Computed values

Formula	Symmetry	Case	Method	Result
barium niobium oxide (BaNb2O6)	P-3	H in an interstitial position (H_i)	the study of a defect in DD-RSH-CAM (with r2SCAN's lattice and size correction)	DD-RSH-CAM donor transition level below the conduction band minimum 1.74 eV; DD-RSH-CAM acceptor transition level of the defect relative to the valence band maximum 5.44 eV; DD-RSH-CAM depth of the defect's deepest level from the nearer band edge 1.74 eV; formation energy of interstitial H⁺ with the Fermi level at the valence band maximum (DD-RSH-CAM, H2 gas reference) -3.63 eV
calcite-type AlBO3	R-3c	F atom occupying an O lattice site (F_O)	the study of a defect in DD-RSH-CAM (with r2SCAN's lattice and size correction)	DD-RSH-CAM donor transition level below the conduction band minimum 2.33 eV; DD-RSH-CAM acceptor transition level of the defect relative to the valence band maximum 8.05 eV; DD-RSH-CAM depth of the defect's deepest level from the nearer band edge 2.33 eV
Al34(NH)4(NH2)N31	Cm	N vacancy (V_N)	the study of a defect in DD-RSH-CAM (on r2SCAN's structures)	DD-RSH-CAM donor transition level below the conduction band minimum 1.97 eV; DD-RSH-CAM acceptor transition level of the defect relative to the valence band maximum 3.91 eV; DD-RSH-CAM depth of the defect's deepest level from the nearer band edge 2.08 eV
strontium gallium tantalum oxide (Sr2GaTaO6)	I4/m	Na atom occupying a Sr lattice site (Na_Sr)	the study of a defect in DD-RSH-CAM (with r2SCAN's lattice and size correction)	DD-RSH-CAM donor transition level below the conduction band minimum 5.52 eV; DD-RSH-CAM acceptor transition level of the defect relative to the valence band maximum 1.54 eV; DD-RSH-CAM depth of the defect's deepest level from the nearer band edge 1.54 eV